Computed values

| crystal | symmetry | case | functional | remark | result |
|---|---|---|---|---|---|
| P21/c monoclinic phase of HfO2 with Bi dopants at 6.25% of cation sites and charge-neutralizing O vacancies at 1.56% of sites | - | fully relaxed Hf30Bi2O63 supercell, one special quasi-random structure | r2SCAN meta-GGA | not checked against measurements | energy difference from the polar Pca2_1 phase, E − E(Pca2_1) -40.0 meV per formula unit |
| aluminum arsenide | - | point defect Sc_Al | r2SCAN with HSE06 band edges | - | only stable charge state 0.00 e |
| gaseous Mn(CO)4(NO) | - | from the crystal with space group C2/c, 2 formula units per primitive cell | rev-vdW-DF2 | the crystal's bond lengths may be wrong, to judge by measurements | permanent dipole moment 0.44 D; lowest vibrational frequency in the harmonic approximation 47 cm⁻¹; mean Mn–C bond distance 1.838 angstrom; mean Mn–N bond distance 1.684 angstrom |
| polar Pca2₁ orthorhombic ZrO2 | - | epitaxially strained to the (111) plane of the polar phase at -3% biaxial strain, in its own lowest-energy orientation | r2SCAN+rVV10 | not checked against measurements | total energy relative to the ferroelectric orthorhombic (Pca2_1) film -0.8 meV per formula unit |
| gaseous tris(dimethylamido)(isopropyl)tin (Sn(iPr)(NMe2)3) | - | N atom (bonded to 2 C and Sn; one of 3 alike), isolated gas-phase molecule | PBEsol ΔSCF on r2SCAN+rVV10 geometries | - | N 1s CEBE (vs. vacuum, calibrated to one measured line) 403.32 eV; N 1s CLS relative to N coordinated to 3 H in an isolated NH3 molecule -2.20 eV |
| gaseous InMe(NEt2) | - | name: (diethylamido)(methyl)indium | B2GP-PLYP-D3(BJ)//ωB97X-D3(BJ) | not checked against measurements | VIE 6.96 eV; adiabatic ionization energy 5.65 eV; vertical first electron affinity 1.07 eV; electron affinity E(optimized neutral) − E(optimized anion) 1.59 eV; vertical detachment energy of the anion 1.86 eV |
| cleavage of the Si–Si bond in the Si cluster model SiH2(OH)-SiH2OH by aqueous OH⁻ | - | extra explicit waters: 3, etchant: 1 M, mechanism: associative | ωB97M-V/C-PCM//B3LYP-D4 | this method missed its lab check | free energy of activation ΔG_act (25 °C, max. rise from reactants or any prior minimum) 40.6 kJ mol⁻¹; decadic logarithm of the Eyring–Polanyi rate per bond in s⁻¹ at 25 °C with etchant at 1 mol dm⁻³ 5.7 |
| a-In-Zn-O (cation ratio In:Zn = 1:5) | - | Zn atom (bonded to 4 O; 3.90 Å from the defect) at an O vacancy holding one H (charge +1; as H on metal; the missing O was bonded to 1 In and 3 Zn; nearest metals Zn at 1.9 Å, Zn at 2.0 Å, In at 2.4 Å, Zn at 2.8 Å and Zn at 3.1 Å) | HSE06 on r2SCAN geometries | such values missed their lab check; a learned potential made the glass; the sign means little, as η is near 1 | ⁶⁷Zn quadrupolar coupling constant C_Q 16.0 MHz |
| α-cristobalite SiO2(101) with 4.9 single Si-OH groups per nm² | - | etch step (*O)2(*S)SiF + HF(g) → (*O)(*S)SiF2 + *OH (HF breaking the Si-O back bond; S in place of one of the site's O neighbours), 1.63 nm^2 surface supercell | rev-vdW-DF2//r2SCAN+rVV10 | r2SCAN+rVV10 missed its lab check on barriers | activation energy from the adsorbed state 1.60 eV; ETS − E_separated reactants 0.93 eV; reverse activation barrier, Ea,rev 0.79 eV |
| aqueous cleavage of the Si-O bond of SiH-O at a corner of the cage Si4O6, whose other corners bear H (a cluster model of hydrogen silsesquioxane) by OH⁻ | - | extra explicit waters: 3, etchant: 1 M, mechanism: associative | ωB97M-V/SMD//B3LYP-D4 | this method missed its lab check; the change with temperature is unreliable; rough, as its top isn't a saddle | free energy of activation ΔG_act (80 °C, max. rise from reactants or any prior minimum) 54.3 kJ mol⁻¹; decadic logarithm of the Eyring–Polanyi rate per bond in s⁻¹ at 80 °C with etchant at 1 mol dm⁻³ 4.8 |
| tantalum pentaiodide | Pnma, orthorhombic | - | RPBE//rev-vdW-DF2 | not checked against measurements | formation enthalpy (from solid Ta and I₂ gas) -0.45 eV per atom |
| single sulfur atom substituted into the niobium lattice 4.6 Å beneath the (110) face | - | - | RPBE on rescaled rev-vdW-DF2 geometries | the same calculation in rev-vdW-DF2 missed its lab check on pure metals | substitution energy ΔE_sub (S reservoir: H2S gas minus H2, Nb reservoir: solid Nb) 0.08 eV |